Simulation summary

At the GGA-PBEsol level, barium-doped HfO2 in the polar Pca2_1 phase, Ba on 6.25% of cation sites with compensating V_O on 3.12% of O sites ((111) film at 0% biaxial strain, one quasi-random Hf30Ba2O62 cell) (remark: not checked against measurements) shows a mean static permittivity (at fixed strain) of 23.0, a static permittivity normal to the film (at fixed strain) of 23.8, a mean optical permittivity of 5.09, a static permittivity along the long axis a (at fixed strain) of 21.3, a static permittivity along b (at fixed strain) of 23.4 and a static permittivity along the polar axis c (at fixed strain) of 24.2.
At the GGA-PBEsol level, yttrium-doped Hf0.75Zr0.25O2 in the polar Pca2_1 phase, Y on 12.5% of cation sites with compensating V_O on 3.12% of O sites (stress-free, one quasi-random Hf21Zr7Y4O62 cell) shows a mean static permittivity (at fixed strain) of 24.5, a static permittivity along the long axis a (at fixed strain) of 21.0, a static permittivity along b (at fixed strain) of 24.8 and a static permittivity along the polar axis c (at fixed strain) of 27.8.
At the HSE level, polar orthorhombic (Pca21) Hf0.5Zr0.5O2 with Sr on 3.12% of the cation sites and Ta on 6.25% of the cation sites (stress-free, one quasi-random Zr15Hf14Ta2SrO64 cell) shows a mean static permittivity (at fixed strain) of 23.7, a static permittivity along the long axis a (at fixed strain) of 20.5, a static permittivity along b (at fixed strain) of 26.0 and a static permittivity along the polar axis c (at fixed strain) of 24.6.
At the GGA-PBEsol level, polar o-HfO2 with 6.25% of the cations replaced by Sn ((001) film at 0% biaxial strain, one quasi-random Hf30Sn2O64 cell) (remark: not checked against measurements) shows a mean static permittivity (at fixed strain) of 22.2, a static permittivity normal to the film (at fixed strain) of 22.8, a mean optical permittivity of 5.14, a static permittivity along the long axis a (at fixed strain) of 19.6, a static permittivity along b (at fixed strain) of 24.4 and a static permittivity along the polar axis c (at fixed strain) of 22.8.
At the GGA-PBEsol level, orthorhombic Pca2_1 ZrO2 with La and Sc on 3.12% and 3.12% of the cation sites and compensating V_O on 1.56% of the O sites (stress-free, one quasi-random Zr30LaScO63 cell) shows a mean static permittivity (at fixed strain) of 26.9, a static permittivity along the long axis a (at fixed strain) of 23.2, a static permittivity along b (at fixed strain) of 28.3 and a static permittivity along the polar axis c (at fixed strain) of 29.1.
At the DFT-LDA level, tetragonal (P42/nmc) ZrO2 with La on 9.38% of the cation sites and V on 9.38% of the cation sites (stress-free, one quasi-random Zr26La3V3O64 cell) (remark: the same calculation in r2SCAN+rVV10 missed its lab check; the tetragonal cell is distorted, and is tetragonal only on average) shows a mean static permittivity (at fixed strain) of 33.6, a lowest principal static permittivity (at fixed strain) of 26.0, a middle principal static permittivity (at fixed strain) of 33.8 and a highest principal static permittivity (at fixed strain) of 41.1.
At the r²SCAN+rVV10 level, monoclinic (P21/c) ZrO2 with Zn on 6.25% of the cation sites and W on 6.25% of the cation sites (stress-free, one quasi-random Zr28Zn2W2O64 cell) shows a mean static permittivity (at fixed strain) of 21.2, a lowest principal static permittivity (at fixed strain) of 17.3, a middle principal static permittivity (at fixed strain) of 22.6 and a highest principal static permittivity (at fixed strain) of 23.9.
According to r²SCAN+rVV10, ZrO2:(Al,Cl) in the polar Pca2₁ phase, 6.25% cation-site Al and 3.12% anion-site Cl (stress-free, one quasi-random Zr30Al2O62Cl2 cell) has a mean static permittivity (at fixed strain) of 26.2, a static permittivity along the long axis a (at fixed strain) of 20.0, a static permittivity along b (at fixed strain) of 27.8 and a static permittivity along the polar axis c (at fixed strain) of 30.8.